Calculations on the band of the bend of OH bonded to Hf and Zn (mixed with the torsion of OH bonded to Hf; one mode per cell) at the reacting site after the step Hf-O-H* + ZnEt2 → Hf-O-ZnEt* + C2H6 (earlier: HfCl4 binds at O-H and loses Cl as HCl, then H2O replaces the grafted group's Cl with OH, releasing HCl (three times)) on α-cristobalite SiO2(101) surface with 4.9 single silanol groups per nm² (lateral cell size 1.6 nm²) with r²SCAN+rVV10 (remark: not checked against measurements; the product may have lower forms; less sure, as it couples to atoms that were held) yield an infrared intensity (per cell, field normal to the surface) of 86 km/mol.